Formula; Space group; System; Theory; Result
Na4CuO2I2; Ibam; -; r2SCAN; ΔH_f -1.29 eV/atom
ZnNiF4; No. 65; bands: r2scan, kelvin: 600; r²SCAN+DMFT on the frontier bands at 600 K, paramagnetic; "paramagnetic gap from DMFT on the frontier bands 8.0 eV; long-lived local moment along one axis from paramagnetic DMFT on the frontier bands 2 Bohr magnetons; instantaneous m_loc along one axis (DMFT, frontier bands) 2 Bohr magnetons"